free-standing (100) slab of polar orthorhombic (Pca21) Hf₀.₅Zr₀.₅O₂ with 8 cation layers, Ps along c, interleaved Hf and Zr atomic layers, double-sided H₂O adsorption, 2 per side per 26 Å² cell | LDA on r²SCAN+rVV10 geometries (remark: not checked against measurements; sensitive to the arrangement of H) | ΔE_vac (P+ surface minus P− surface) -0.40 eV
free-standing (101) slab of polar orthorhombic (Pca21) HfO₂ with 4 cation layers, polar c axis, 36 Å² surface cell with 3 H₂O adsorbed per face and 1 H⁺ moved from the P+ face to the P− face | PBEsol on r²SCAN+rVV10 geometries (remark: not checked against measurements; sensitive to the arrangement of H) | ΔE_vac (P+ surface minus P− surface) 1.04 eV